Simulation summary

According to LAK on r2SCAN geometries, an O atom (bonded to 3 Ga; 2.83 Å from the defect) at an O vacancy holding one H (charge -1; as H on metal; the missing O was bonded to 3 Ga; nearest metals Ga at 1.3 Å, Ga at 1.6 Å, Ga at 2.6 Å, Ga at 3.5 Å and Ga at 3.5 Å) in a-Ga2O3 (remark: such values missed their lab check; a learned potential made the glass; metals trap two of the electrons, and in HSE06 such forms are almost never as stable as charge +1) has an electric quadrupole coupling constant C_Q of the O-17 nucleus of 5.06 MHz.
At the rev-vdW-DF2 level, HN(CH3)2 adsorbate on Al-terminated γ-TiAl (110) shows a shortest N–Al bond length between adsorbate and surface of 2.11 angstrom and a carbon–nitrogen bond length in the adsorbate of 1.48 angstrom.
At the DFT-PBEsol level, cation-codoped polar orthorhombic HfO2 containing La (6.25% of cation sites) and Nb (6.25% of cation sites) (stress-free, one quasi-random Hf28La2Nb2O64 cell, uniform polarization reversal through the tetragonal structure) (remark: not checked against measurements; the tetragonal structure is distorted) shows a switching barrier Eb of 50.8 meV per formula unit, an energy difference between the reversed and initial states at fixed dopant positions of -5.4 meV per formula unit and a half of the polarisation reversal 2P_s along the c-axis of 52.3 μC cm⁻².
According to r2SCAN-D4//ωB97X-D3(BJ), the gas-phase dissociative ionization e⁻ + AsPhCl2 → AsCl2⁺ + Ph + 2 e⁻ (remark: not checked against measurements) has a reaction threshold energy from thermochemistry at 0 K of 11.51 eV.
At the ωB97M-V//r2SCAN+rVV10 level, tricarbonyl(trimethylenemethane)ruthenium adsorbed on a full inhibitor layer of 1,2,4-triazole (bound by triazole + NH2* → C2H2N3* + NH3; 3.4 per nm²), less one molecule per cell, on amorphous Si3N4 with 4.3 NH2 and 4.3 NH per 100 Å² of surface (1.16 nm² cell) (remark: not checked against measurements; one patch of a glass that a learned potential made; the slab has a lower form) shows a ΔE_ads for the molecularly adsorbed state (negative = stable) of -0.86 eV.
According to LAK ΔSCF on r2SCAN geometries, a Zn atom (neighbours O at 1.95, 1.99, 2.01 and 2.03 Å; nearest metal In at 3.09 Å) in amorphous oxide with a metal composition of In:Ga:Zn = 4:1:1 (defect-free, quenched sample 2) (remark: not checked against measurements; a learned potential made the glass) has a XPS chemical shift ΔEb of the Zn 2p level relative to its mean in the defect-free film of 0.23 eV.
According to HSE06-D3//r2SCAN+rVV10, HfCp2Cl2 adsorbed on amorphous SiO2 with 4.1 OH per nm² (coverage 0.69 per nm², intact) (remark: the same calculation in r2SCAN+rVV10 missed its lab check; one small patch, and a learned potential made the glass; the surface is metastable, as it has a lower form) has an E_slab+ads − E_slab − E_ads,free of -1.44 eV.
According to binary-encounter-Bethe (BEB) theory on Hartree-Fock orbitals with an ωB97M-V threshold, gaseous TaF5(C2H4) (name: (ethylene)pentafluorotantalum) (remark: not checked against measurements; Hartree-Fock's electronic state may differ from DFT's) has a total electron-impact ionization cross section at 12 eV of 0.00739 Å², a total electron-impact ionization cross section at 15 eV of 0.273 Å², a total electron-impact ionization cross section at 20 eV of 1.39 Å², a total electron-impact ionization cross section at 30 eV of 5.22 Å², a total electron-impact ionization cross section at 50 eV of 9.40 Å² and a total electron-impact ionization cross section at 70 eV of 11.2 Å².
At the transition-state theory on HSE06-D3(BJ)//r2SCAN+rVV10 level, the reaction Si-H* + BuSH → Si-SBu* + H2 (BuSH = butanethiol) on Si0.5Ge0.5(100)-(2×1), with one H on each dimer atom (1.22 nm² cell, gas at 10 Pa) (remark: not checked against measurements; one random arrangement of the alloy) shows a log10 of the rate coefficient for desorption of the gaseous product in s⁻¹ at 250 °C of 12.2.
At the DFT-r2SCAN level, missing O atom with N added, near the boundary of amorphous Al2O3 on amorphous InGaZnO4 (0.7 Å into the amorphous InGaZnO4 from interface 2) (remark: one site in one model; shallow levels aren't counted; includes a wider rearrangement of the stack) shows a stable charge state q at EF = EV (amorphous InGaZnO4) of 3 e and a defect charge state with the Fermi level at the conduction band edge of amorphous InGaZnO4 of 0.00 e.
At the r2SCAN+rVV10 level, Ti-doped m-Hf0.5Zr0.5O2 (P21/c), 12.5 cat% Ti (stress-free, one quasi-random Hf14Zr14Ti4O64 cell) shows an ECN of O of 3.4 and a mean bond length at O sites of 2.115 angstrom.
At the PBEsol ΔSCF on r2SCAN+rVV10 geometries level, an F atom (bonded to Xe; accepting an H bond from O) of intact adsorbed XeF2 on HfO2 (amorphous, 6.7 surface OH per nm²) (coverage 0.84 per nm²) (remark: its lab check passed, but had no case like this; one small patch, and a learned potential made the glass; at best metastable, as a reacted form is lower; less sure, as electrons probably drifted into a level that the hole pulls down) shows a F 1s binding energy (referenced to the vacuum level of the adsorbate-free surface, calibrated to one measured line) of 689.92 eV.